{"compound": "zinc-blende GaP", "space_group": "F4̄3m", "system": "Cr_Ga center, charge 0, spin 3/2, about C3v symmetry, nucleus: Cr with 4 P at 2.36 to 2.38 Å, part of the defect and with the most spin", "method": "HSE", "remark": "transition-metal guests' couplings missed their lab check; the orbital term is left out, and may be large", "smallest-magnitude principal value of the ⁵³Cr hyperfine tensor [MHz]": 4.46, "intermediate-magnitude principal HFCC Aii(⁵³Cr) [MHz]": 17.7, "strongest principal component of the chromium-53 hyperfine interaction [MHz]": 17.7, "core spin-polarisation contribution to the ⁵³Cr Fermi contact term [MHz]": 58.9}